Computed values

When the reaction O-H* + GaMe3 → O-GaMe2* + CH4 (first ligand exchange) on SiO2(101) surface (α-cristobalite) bearing 4.9 OH/nm² as single silanols (1.63 nm² cell) is calculated with r2SCAN+rVV10, the Bader charge of the reacting O atom at the transition state is -1.50 e, the Bader charge of the reacting H atom at the transition state is 0.50 e, the Bader charge of the reacting Ga atom at the transition state is 1.41 e and the Bader charge of the reacting C atom at the transition state is -0.49 e.

We ran r2SCAN+rVV10 on the reaction O-H* + MoO2Cl2 → O-MoO2Cl* + HCl at a full inhibitor layer of tris(dimethylamino)(methyl)silane (bound by SiMe(NMe2)3 + H* → SiC5H15N2* + C2H7N; 1.8 per nm²) on a-Al2O3 with a surface OH coverage of 7.2 per nm² (1.11 nm² cell) (remark: one patch of a glass that a learned potential made; other bonds change too; the slab has a lower form) and found that its Bader charge of the reacting O atom at the transition state is -1.31 e, its Bader charge of the reacting H atom at the transition state is 0.50 e, its Bader charge of the reacting Mo atom at the transition state is 2.57 e and its Bader charge of the reacting Cl atom at the transition state is -0.54 e.

We ran r2SCAN+rVV10 on the reaction Hf(NEtMe)4 → HfC12H32N4(H)* (in which the surface's O-H bond parts, with what it took from the surface in brackets; Hf(NEtMe)4 = tetrakis(ethylmethylamido)hafnium) at a full inhibitor layer of trimethoxy(propyl)silane (bound by Si(nPr)(OMe)3 + H* → SiC5H13O2* + CH4O; 2.5 per nm²), less one molecule per cell, on a-HfO2 with a surface OH coverage of 6.7 per nm² (1.19 nm² cell) (remark: one patch of a glass that a learned potential made) and found that its Bader charge of the reacting O atom at the transition state is -1.32 e, its Bader charge of the reacting H atom at the transition state is 0.56 e, its Bader charge of the reacting Hf atom at the transition state is 2.46 e and its Bader charge of the reacting N atom at the transition state is -1.21 e.